Simulation summary

rigid-ion Morse (force field) gives rhombohedral Cr2MnO6Sn (space group R3, #146) (remark: without LO-TO splitting) a top zone-centre optical mode of 788 cm-1. PBEsol+SOC predicts that Pd4Ni (space group Immm) has a total magnetic moment per atom of 0.44 Bohr magnetons per atom. r2SCAN+SOC gives Ti2GaGe3 (space group Amm2) a volume per atom of 15.9 Å3/atom. r2SCAN gives In2MnZnF6 (space group Fm-3m) an electron band mass of 0.43 mₑ. SevenNet-l3i5 (machine-learned potential) predicts that tetragonal AgF4Sb (space group P4/mmm, #123) (remark: without LO-TO splitting) has a top zone-centre optical mode of 336 cm-1. r2SCAN predicts that rhombohedral As2Cs3Ga3H3Sb (space group R3, #146) (remark: doubtful) has a hole eff. mass (directional harmonic avg.) of 0.166 mₑ. SG4 gives rhombohedral As2Au3KNa2 (space group R-3m, #166) a bulk elastic modulus of 34 GPa. N12 predicts that NaVNiAs2 (space group I-4m2) has a volume per atom of 17.5 Å3/atom. PBEsol gives Zr2Mo3Ir (space group R-3m) (+1.5% shear strain between [11-20] and [1-100]) a theoretical band gap of 0.00 eV. PET-MAD-S 1.6 (machine-learned potential) predicts that Mg2Sn2P3As (space group C2) (+2.25% biaxial strain in the (001) plane, other dimensions held) (remark: without LO-TO splitting) has a top zone-centre optical mode of 327 cm-1. PBEsol gives tetragonal KNbO3 (space group P4mm, #99) a softest optical mode frequency at q = 0 (negative if unstable) of -112.7 cm-1, an average electronic part of the relative permittivity of 5.755, a n∞ (orientational average) of 2.399 and an optical anisotropy Δn (ne − no) of -0.227. In experiments on KNbO3 (Amm2), the electronic permittivity is 4.5 (single crystal, at 1060 nm, square of refractive index at 1.06 um) and the refractive index is 2.2 (single crystal, at 633 nm). In experiments on KNbO3 (orthorhombic, Amm2), the size of the birefringence is 0.1789 (single crystal, at 532 nm). optB88-vdW predicts that VNi3Se4 (space group P-43m) has a softest optical mode frequency at q = 0 (negative if unstable) of 66.10 cm-1.